Within harmonic transition-state theory on rev-vdW-DF2, the reaction Mo(C6H6)2* → Mo(cyclo[CCHCHCHCHCH])(C6H6)* + H* on Si-terminated tetragonal MoSi2(112) precovered with 1.2 C6H6 per nm² (1.65 nm² cell) (remark: this method missed its lab check on clean surfaces' barriers; an adsorbed state may be short-lived; may be too fast, as any rise to the separated fragments isn't counted) is found to have a log10 of the forward rate coefficient in s⁻¹ at 200 °C of 0.8, a log10 of the forward rate coefficient in s⁻¹ at 300 °C of 2.7 and a log10 of the forward rate coefficient in s⁻¹ at 400 °C of 4.1.